Q: What does HSE06 ΔSCF on r²SCAN+rVV10 geometries give for a surface Al atom (bonded to 3 O, and to Br of the adsorbate; 0.1 Å below the adsorbate-free surface's top heavy atom) beside reacted HBr (split into Br (on Al) and H (on O)) on bare a-Al$_2$O$_3$ (0.90 nm⁻² coverage) (remark: its lab check passed, but had no case like this; one small patch, and a learned potential made the glass; its calibration, in a metal, may not carry over; other products may be lower)?
A: The binding energy E$_b$ of the aluminum 2p3/2 level with respect to the vacuum level of the surface without adsorbates (calibrated to one measured line) is 79.87 eV.